| crystal | space group | system | functional | remark | result |
|---|---|---|---|---|---|
| TiN(001)–amorphous HfO₂–TiN(001) junction with O added at an areal density of 5.2 nm⁻² | - | Hf atom (bonded to 5 O at 1.88 to 2.15 Å; bonded to the added O; 3.4 Å into the amorphous HfO2 from the electrode's outer plane) at interstitial O (4.3 Å into the amorphous HfO2 from the electrode's outer plane) in a stack | r²SCAN ΔSCF | atoms' shifts narrowly missed their lab check; one small model of the interface; the stack has a lower, rebuilt form; includes a wider rearrangement of the stack; atoms move off their sites; the oxide's binding energies are probably too high | Hf 4f core-level shift relative to the free HfF₄ molecule (solid BE from EF, molecular BE from E_vac) -9.41 eV |
| WSi₂ | I4/mmm | silicon self-interstitial (Siᵢ) | r²SCAN + dilute-defect thermodynamics | not checked against measurements; may not be converged with the cell's size | effective E_f of the defect in stoichiometric material at low T 6.11 eV |
| SiO₂ layer on the 4H-SiC(11-20) surface | - | Si dangling bond (backed by three C) with added F (charge 0; 0.2 Å into the 4H-SiC from the interface; nearest its centre are F at 0.8 Å, Si at 0.8 Å and C at 2.2 Å) in a stack | PBEsol on HSE06 geometries | atoms' shifts narrowly missed their lab check; one small model of the interface | initial-state Si 2p binding energy shift due to the defect, for a single atom 3.6 Å from the defect centre 0.07 eV; defect-induced Si 2p core-level binding energy shift (initial-state approximation, mean of 2 atoms at 3.7 Å from the defect centre) 0.01 eV |
| the reaction CCCC* → CCC* + C* on Mo(110) | - | - | RPBE//rev-vdW-DF2 | not checked against measurements | ΔrE for separately adsorbed species 0.06 eV |